| Formula | Case | Theory | Remark | Shift of the top interface's electron barrier from the unmodified interface's [eV] |
|---|---|---|---|---|
| short-circuited W(110)/Hf₀.₅Zr₀.₅O₂(001)/W(110) capacitor with a polar Pca2_1 film | 8-cation-plane ordered-alloy film, bcc W electrodes strained to the film's in-plane lattice, abrupt monodomain model, P referenced to cubic fluorite, top electrode's interfacial plane replaced by Nb, polarization directed away from the top interface | PBEsol on r2SCAN+rVV10 geometries | not checked against measurements | -0.35 |
| short-circuited TiN(111)/Al₀.₆₇Sc₀.₃₃N(0001)/TiN(111) capacitor with a wurtzite film and Ti-terminated electrodes | 8 cation planes, ordered alloy, zigzag minority-cation chains, rock-salt TiN matched to film, abrupt, single domain, Mo-for-metal swap in the first electrode plane at the top interface, polarized toward the top interface | TASK on r2SCAN+rVV10 geometries | not checked against measurements; the electrode is strained by up to 5.6% | -0.04 |
| shorted MIM capacitor with a wurtzite Al₀.₆₇Sc₀.₃₃N(0001) dielectric and Mo(110) electrodes | 8 cation planes thick, ordered alloy with zigzag chains of the rarer cation, bcc Mo strained to fit the film, abrupt single-domain model, with Ta in place of the metal of the electrode's first plane at its top interface, polarized away from the top interface | TASK on r2SCAN+rVV10 geometries | not checked against measurements | -0.36 |
| TiN/o-Hf₀.₅Zr₀.₅O₂/TiN stack in short circuit ((001)-oriented Pca2_1 film, Ti-terminated (111) electrodes) | 8 cation planes thick, ordered alloy, rock-salt TiN strained to the film, abrupt single-domain model, polarization relative to cubic fluorite, W in place of the metal of the electrode's first plane at the top interface, polarized toward the top interface | r2SCAN+rVV10 | not checked against measurements; the reference film became distorted at an interface | 1.21 |